ZrO2 (polar orthorhombic Pca2₁) doped with Al on 12.5% of the cation sublattice and charge-balanced by vacancies on 3.12% of O sites, (001)-oriented film, ε = +2% (biaxial), one Zr28Al4O62 special quasirandom structure, monodomain, x1 along the long cell axis, x3 along P referenced to fluorite | r2SCAN+rVV10 (remark: the polar phase is strongly distorted; a more distorted form of the stress-free polar phase is lower) | clamped-ion contribution to the piezoelectric constant e33: 0.41 C m⁻² | ionic contribution to the piezoelectric coefficient e33: -3.23 C m⁻² | unrelaxed-ion elastic constant C33: 400 GPa
polar orthorhombic (Pca21) HfO2 with Y on 6.25% of the cation sites and Mo on 3.12% of the cation sites, stress-free, one quasi-random Hf29Y2MoO64 cell, single domain, axis 1 the long one and 3 along the polarization as counted from fluorite | r2SCAN+rVV10 | clamped-ion contribution to the piezoelectric constant e33: 0.62 C m⁻² | ionic contribution to the piezoelectric coefficient e33: -2.12 C m⁻² | unrelaxed-ion elastic constant C33: 447 GPa
polar o-HfO2 co-doped on the cation sublattice with Ba (3.12%) and W (3.12%), fully relaxed, one Hf30BaWO64 special quasirandom structure (SQS), single-domain, x_1 along the long axis and x_3 along P, with P referenced to fluorite | r2SCAN+rVV10 | clamped-ion contribution to the piezoelectric constant e33: 0.61 C m⁻² | ionic contribution to the piezoelectric coefficient e33: -2.28 C m⁻² | unrelaxed-ion elastic constant C33: 444 GPa